{"compound": "gas-phase dissociative electron attachment e⁻ + ScH(vinyl)2 → Sc(vinyl)2 + H⁻", "method": "CCSD(T)//ωB97X-D3(BJ)", "remark": "not checked against measurements", "thermochemical threshold energy at 0 K [eV]": 2.58}
{"compound": "gas-phase dissociative ionization e⁻ + CF3CF=CHF → CHF=CF + CF3⁺ + 2 e⁻", "system": "parent molecule: (Z)-1,2,3,3,3-pentafluoropropene", "method": "CCSD(T)//ωB97X-D3(BJ)", "thermochemical threshold energy at 0 K [eV]": 13.76}
{"compound": "gas-phase dissociative electron attachment e⁻ + MoCpH2 → MoH2 + Cp⁻", "method": "PBE0-D3(BJ)//ωB97X-D3(BJ)", "remark": "not checked against measurements", "thermochemical threshold energy at 0 K [eV]": 1.63}
{"compound": "gas-phase dissociative ionization e⁻ + InMe2(hfac) → InMe2 + hfac⁺ (rearranged) + 2 e⁻", "system": "hfac: hexafluoroacetylacetonato", "method": "ωB97M-V//ωB97X-D3(BJ)", "remark": "not checked against measurements", "thermochemical threshold energy at 0 K [eV]": 14.43}
{"compound": "electron-attachment-induced CF₃ loss from gas-phase Ti(CF₃)Cl₃ giving TiCl₃⁻", "method": "B2GP-PLYP-D3(BJ)//ωB97X-D3(BJ)", "remark": "not checked against measurements", "thermochemical threshold energy at 0 K [eV]": 0.09}
{"compound": "the gas-phase dissociative ionization e⁻ + GaMe2I → GaMe2⁺ + I + 2 e⁻", "method": "ωB97M-V//ωB97X-D3(BJ)", "remark": "not checked against measurements", "thermochemical threshold energy at 0 K [eV]": 9.24}
{"compound": "reaction IrCl(OH)(g) + e⁻ → Ir(OH)⁺(g) + Cl(g) + 2e⁻", "method": "PBE0-D3(BJ)//ωB97X-D3(BJ)", "remark": "not checked against measurements", "thermochemical threshold energy at 0 K [eV]": 12.71}
{"compound": "gas-phase dissociative ionization e⁻ + SiPhF3 → SiF3⁺ + Ph + 2 e⁻", "method": "ωB97M-V//ωB97X-D3(BJ)", "remark": "not checked against measurements", "thermochemical threshold energy at 0 K [eV]": 13.78}
{"compound": "gas-phase dissociative ionization e⁻ + IrCp(C4H6) → Ir(C4H6) + Cp⁺ + 2 e⁻", "system": "ligand: butadiene", "method": "ωB97M-V//ωB97X-D3(BJ)", "remark": "not checked against measurements", "thermochemical threshold energy at 0 K [eV]": 13.86}
{"compound": "gas-phase dissociative electron attachment e⁻ + CF3CF=CH2 → CF3 + CH2=CF⁻", "system": "parent molecule: 2,3,3,3-tetrafluoropropene", "method": "PBE0-D3(BJ)//ωB97X-D3(BJ)", "remark": "not checked against measurements", "thermochemical threshold energy at 0 K [eV]": 3.09}
{"compound": "gas-phase dissociative electron attachment e⁻ + SiMe2F2 → SiMeF2⁻ + CH3", "method": "ωB97M-V//ωB97X-D3(BJ)", "remark": "not checked against measurements", "thermochemical threshold energy at 0 K [eV]": 2.54}
{"compound": "gas-phase ion-pair dissociation e⁻ + MoCl₂(NH₂) → MoCl(NH₂)⁺ + Cl⁻ + e⁻", "method": "PBE0-D3(BJ)//ωB97X-D3(BJ)", "remark": "not checked against measurements", "thermochemical threshold energy at 0 K [eV]": 8.33}
{"compound": "the gas-phase dissociative electron attachment e⁻ + CuCl(NMe3) → Cu(NMe3)⁻ (as loosely held pieces) + Cl", "method": "ωB97M-V//ωB97X-D3(BJ)", "remark": "not checked against measurements", "thermochemical threshold energy at 0 K [eV]": 4.37}
{"compound": "gas-phase ion-pair dissociation e⁻ + ZnBrI → ZnI⁺ + Br⁻ + e⁻", "method": "r²SCAN-D4//ωB97X-D3(BJ)", "remark": "not checked against measurements", "thermochemical threshold energy at 0 K [eV]": 8.96}
{"compound": "gas-phase electron-impact dissociative ionization AuCl₂ + e⁻ → Cl⁺ + AuCl + 2e⁻", "method": "r²SCAN-D4//ωB97X-D3(BJ)", "remark": "not checked against measurements", "thermochemical threshold energy at 0 K [eV]": 16.05}
{"compound": "MoI₂⁻ formation by electron attachment to gas-phase MoOI₂ with loss of a neutral oxygen atom", "method": "B2GP-PLYP-D3(BJ)//ωB97X-D3(BJ)", "remark": "not checked against measurements", "thermochemical threshold energy at 0 K [eV]": 4.06}
{"compound": "the gas-phase dissociative ionization e⁻ + HfO(OH) → Hf(OH)⁺ + O + 2 e⁻", "method": "ωB97M-V//ωB97X-D3(BJ)", "remark": "not checked against measurements; spin-contaminated", "thermochemical threshold energy at 0 K [eV]": 13.58}
{"compound": "gas-phase ion-pair formation e⁻ + SiH3(NHtBu) → SiH3⁻ + NHtBu⁺ (rearranged) + e⁻", "method": "PBE0-D3(BJ)//ωB97X-D3(BJ)", "remark": "not checked against measurements", "thermochemical threshold energy at 0 K [eV]": 7.54}
{"compound": "gas-phase dissociative electron attachment e⁻ + Y(MeCp) → Y + MeCp⁻", "method": "PBE0-D3(BJ)//ωB97X-D3(BJ)", "remark": "not checked against measurements; a ground state's spin is unsure; an atom's spin-orbit lowering may be too small", "thermochemical threshold energy at 0 K [eV]": 2.34}
{"compound": "gas-phase ion-pair dissociation e⁻ + InCl₂Br → InCl₂⁺ + Br⁻ + e⁻", "method": "PBE0-D3(BJ)//ωB97X-D3(BJ)", "remark": "not checked against measurements", "thermochemical threshold energy at 0 K [eV]": 8.01}
{"compound": "the gas-phase dissociative ionization e⁻ + GaMe(NH2) → GaMe⁺ + NH2 + 2 e⁻", "method": "r²SCAN-D4//ωB97X-D3(BJ)", "remark": "not checked against measurements", "thermochemical threshold energy at 0 K [eV]": 9.90}
{"compound": "reaction TeOCl₂(g) + e⁻ → TeCl₂⁺(g) + O(g) + 2e⁻", "method": "CCSD(T)//ωB97X-D3(BJ)", "remark": "not checked against measurements", "thermochemical threshold energy at 0 K [eV]": 12.59}
{"compound": "the gas-phase dissociative electron attachment e⁻ + GeF4(PMe3) → GeF3(PMe3) + F⁻", "method": "B2GP-PLYP-D3(BJ)//ωB97X-D3(BJ)", "remark": "not checked against measurements", "thermochemical threshold energy at 0 K [eV]": 1.88}
{"compound": "reaction MoO₂(NH₂)₂(g) + e⁻ → MoO(NH₂)₂⁺(g) + O(g) + 2e⁻", "method": "r²SCAN-D4//ωB97X-D3(BJ)", "remark": "not checked against measurements", "thermochemical threshold energy at 0 K [eV]": 13.83}